Crystal  Symmetry  Case  Method  Electron affinity χ [eV]  measured
Ga2AsN  Cm  (010) slab, 5.3 Å film  HSE06@PBE  3.9  -
HfSnO4  Cmmm  (010) slab, 13.6 Å film  LDA  6.0  -
Mg3SSeTe  Imm2  (100) slab, 6.4 Å film  PBE+D3(BJ)  3.1  -
θ-alumina  C2/m  (100) slab, 17.4 Å film  HSE06@PBE  2.2  Al2O3 (phase not stated): electron affinity 1 eV